Compound; Symmetry; System; Theory; Remark; Result; experiment
hafnium titanium cobalt boride HfTiCo2B6; C2/m; -; HSE06 hybrid DFT; -; density of states within about 0.4 eV of the Fermi level 0.131 states/eV per atom; -
zirconium nickel germanide ZrNiGe4; P4/mmm; -; HSE06 hybrid DFT; -; density of states within about 0.2 eV of the Fermi level 0.323 states/eV per atom; -
Mn8Te3Se5; Cm; -; rVV10; not the ground state; "density 5.669 g/cm³; mean distance to the nearest neighbour 2.453 Å; lattice constant a 13.53 Å; lattice constant b 7.837 Å; lattice constant c 8.103 Å; β of the conventional cell 123.9 °"; -
germanous oxide; -; ultrathin sheet; GGA-PBEsol; -; "mean distance to the nearest neighbour 2.071 Å; height between the outermost atoms 2.113 Å; lattice constant a 3.564 Å; mean distance from the Ge site to its 4 nearest neighbours 2.071 Å"; -
zirconium monoboride; Pnma; on the lattice of TiB; MS-B86bl; -; calculated band gap 0.0 eV; unstrained ZrB (cubic, Fm-3m): band gap 0 eV (a metal, no gap)
barium lanthanum niobium oxide BaLa2Nb2O9; I4/mmm; -0.5% uniaxial strain along [100]; HSE06 hybrid DFT; -; "calculated smallest direct gap 3.177 eV; energy relative to the unstrained cell 0.333 meV/atom; uniaxial stress, positive in tension -1.398 GPa"; -
GeSnO3; Pm-3m; -; HSE06 hybrid DFT; -; calculated band gap 3.0 eV; -
calcium copper iron germanide CaCuFeGe2; I-4m2; -2.4% biaxial strain in the (001) plane; r2SCAN meta-GGA; "not the ground state; doubtful"; volume 17 Å³ per atom; -